Computed values

formula; case; method; remark; new O-H bond length in the product [angstrom]
a-SiO2 (4.1 OH/nm²); "etch step (*O)SiF3 + NH3(g) → *OH + SiF3(NH2)(g) (NH3 breaking the last Si-O back bond; once the site has reacted with 2 HF), at the Si atom initially coordinated to three F at 1.56, 1.57 and 1.57 Å and one O at 1.60 Å, breaking the 1.60 Å bond, 1.45 nm² supercell"; r2SCAN+rVV10; "one patch of a glass that a learned potential made; one site of one small amorphous model; the surface is metastable, as it has a lower form"; 0.98